Calculated properties

glassy InGaZnO4, O atom (neighbours Ga at 1.84 Å (which has 5 O), Ga at 1.85 Å (4 O), Zn at 1.91 Å (4 O)), defect-free, quenched sample 7 / r2SCAN ΔSCF (remark: not checked against measurements; a learned potential made the glass) / XPS chemical shift ΔE_b of the O 1s level relative to its mean in the defect-free film: 0.66 eV
SiO2 on strained Si0.5Ge0.5(001) lattice-matched in plane to Si, O atom (bonded to 2 Si at 1.61 Å with an angle of 144°; 5.7 Å into the amorphous SiO2 from the interface) in a stack / HSE06 ΔSCF (remark: atoms' shifts narrowly missed their lab check; one small model of the interface; the alloy is an ordered stand-in) / O 1s core-level shift with respect to the mean binding energy in the a-SiO2 interior: -0.01 eV
Si2N2O (Cmc21), vacancy–hydrogen defect pair (V_O–H_i), charge -1, atom: O with 2 Si at 1.62 to 1.64 Å, 3.4 Å from the defect / PBEsol ΔSCF on r2SCAN geometries (remark: such values missed their lab check) / O 1s core-level shift relative to the perfect crystal: -0.72 eV
a-In–Ga–Zn–O with cation ratio In:Ga:Zn = 5:1:6, O atom (of a hydroxyl; neighbours In at 2.16 Å (which has 6 O), Zn at 2.16 Å (5 O), Zn at 2.18 Å (5 O); H at 0.966 Å; 0.97 Å from the defect) at interstitial H (charge +1; as a hydroxyl; nearest metals Zn at 2.6 Å, Zn at 2.6 Å, In at 2.6 Å, Zn at 2.8 Å and Zn at 2.8 Å) / LAK ΔSCF on r2SCAN geometries (remark: a learned potential made the glass; includes a lasting rearrangement of the glass; without the cell's charged background, about 0.2 eV higher per unit of positive charge) / XPS chemical shift ΔE_b of the O 1s level relative to its mean in the defect-free film: 1.37 eV
a-In–Ga–Zn–O with cation ratio In:Ga:Zn = 3:2:1, O atom (neighbours Ga at 1.92 Å (which has 5 O), In at 2.17 Å (6 O), In at 2.20 Å (5 O), In at 2.32 Å (5 O)), defect-free, quenched sample 1 / HSE06 ΔSCF on r2SCAN geometries (remark: not checked against measurements; a learned potential made the glass) / XPS chemical shift ΔE_b of the O 1s level relative to its mean in the defect-free film: -0.06 eV
a-In–Ga–Zn–O with cation ratio In:Ga:Zn = 4:2:3, O atom (neighbours Ga at 1.84 Å (which has 4 O), Ga at 1.84 Å (4 O), In at 2.20 Å (6 O)), defect-free, quenched sample 3 / r2SCAN ΔSCF (remark: not checked against measurements; a learned potential made the glass) / XPS chemical shift ΔE_b of the O 1s level relative to its mean in the defect-free film: 0.35 eV
amorphous HfO2 on amorphous SiO2, O atom (bonded to 1 H at 0.98 Å and 2 Si at 1.77 to 1.78 Å; bonded to the added H; 5.8 Å into the amorphous SiO2 from the interface) at interstitial H (charge +1; 5.7 Å into the amorphous SiO2 from the interface) in a stack / r2SCAN ΔSCF on HSE06 geometries (remark: atoms' shifts narrowly missed their lab check; one small model of the interface) / O 1s binding energy shift with respect to the same atom without the defect: 3.67 eV
amorphous Al2O3 on amorphous In3GaZn2O8, O atom (bonded to 3 Al at 1.74 to 1.79 Å; 2.3 Å from the defect's centre; 5.2 Å into the amorphous Al2O3 from the interface) at an O vacancy (charge 0; 4.2 Å into the amorphous Al2O3 from the interface) in a stack / HSE06 ΔSCF (remark: atoms' shifts narrowly missed their lab check; one small model of the interface; includes this model's interface dipole) / core-level shift (CLS) of O 1s from its mean binding energy inside the pristine (defect-free) amorphous In3GaZn2O8: 0.95 eV
a-In–Ga–Zn–O with cation ratio In:Ga:Zn = 2:1:2, O atom (neighbours Ga at 1.78 Å (which has 4 O), Ga at 1.91 Å (5 O), In at 2.15 Å (6 O)), defect-free, quenched sample 4 / HSE06 ΔSCF on r2SCAN geometries (remark: not checked against measurements; a learned potential made the glass) / XPS chemical shift ΔE_b of the O 1s level relative to its mean in the defect-free film: -0.12 eV
a-In–Ga–Zn–O with cation ratio In:Ga:Zn = 1:3:2, O atom (of a hydroxyl; neighbours Zn at 1.96 Å (which has 4 O), In at 2.11 Å (6 O); H at 0.985 Å; 0.98 Å from the defect) at an O vacancy holding two H (charge +2; as one H on metal and a hydroxyl; the missing O was bonded to 2 Ga and 1 Zn; nearest metals Ga at 1.7 Å, Zn at 1.9 Å, Ga at 2.5 Å, Ga at 3.1 Å and In at 3.5 Å) / r2SCAN ΔSCF (remark: a learned potential made the glass; without the cell's charged background, about 0.2 eV higher per unit of positive charge) / XPS chemical shift ΔE_b of the O 1s level relative to its mean in the defect-free film: 1.03 eV
monoclinic HfO2(010) between Pt(111) electrodes, O atom (bonded to 4 Hf at 2.07 to 2.33 Å; 4.1 Å into the monoclinic HfO2(010) from the electrode's outer plane) in a stack / LAK ΔSCF on r2SCAN geometries (remark: atoms' shifts narrowly missed their lab check; one small model of the interface; the shift's zero is unsure by a few tenths of an eV) / O 1s CLS vs. mean BE in m-HfO2(010) at 3–5.5 Å from the metal: 0.29 eV
a-Al2O3-coated a-InGaZnO4, O atom (bonded to 1 Ga at 1.85 Å and 2 Zn at 1.90 to 1.95 Å; 4.6 Å from the defect's centre; 1.7 Å into the amorphous InGaZnO4 from the interface) at an O vacancy with added N (charge -1; 2.5 Å into the amorphous InGaZnO4 from the interface) in a stack / PBEsol ΔSCF on HSE06 geometries (remark: atoms' shifts narrowly missed their lab check; one small model of the interface; includes a wider rearrangement of the stack) / O 1s binding energy shift with respect to the same atom without the defect: -0.30 eV / ΔE_B^initial(O 1s) vs. the same atom without the defect: -0.33 eV / final-state relaxation contribution to the O 1s BE shift vs. the same atom with no defect: 0.03 eV